Formula  Symmetry  Method  me* [m_e]  observed
Cu2MgSe2  R-3m  r2SCAN  0.11  -
Na2UN3  No. 12  r2SCAN  2.50  -
Nd2V2O4(SeO3)4·H2O  No. 15  r2SCAN  16.00  -
KAg3TiS4  No. 215  r2SCAN+rVV10  0.77  -
CsNiVBr6  No. 5  r2SCAN+U+rVV10  8.00  -
γ-silver tungsten oxide  No. 227  r2SCAN  0.66  -
K2NaCrCl6  No. 225  r2SCAN+U+rVV10  1.70  -
C8H15NO6  No. 1  r2SCAN+rVV10  12.00  -
K6Na3GaSb4  P63/mmc  r2SCAN+rVV10  0.36  -
KNdS2  No. 166  r2SCAN+rVV10  0.56  -
LiLaCd2O4  No. 63  r2SCAN  0.32  -
MgZr(PO4)2·4H2O  No. 2  r2SCAN  2.20  -
NiAuF6  R-3  r2SCAN+U  3.30  -
C8H5N4NaO4  No. 2  r2SCAN+rVV10  6.70  -
Mn2SnSe4  No. 62  r2SCAN+rVV10  1.00  -
K2TiO2S  No. 15  r2SCAN  1.80  -
NaGaH3BP2O10  No. 15  r2SCAN  0.52  -
CoAsP  P21/c  r2SCAN  1.20  -
wurtzite aluminium antimonide  -  r2SCAN+rVV10  0.30  AlSb (F-43m): electron mass = 0.3 m_e (optical)
C10H4I2  No. 14  r2SCAN+rVV10  2.30  -
LuBiO3  No. 148  r2SCAN  0.75  -
RbLiSe  P4/nmm  r2SCAN+rVV10  0.29  -
vesignieite BaCu3V2O8(OH)2  No. 12  r2SCAN  17.00  -
Al2SiTe6  No. 15  r2SCAN+rVV10  1.20  -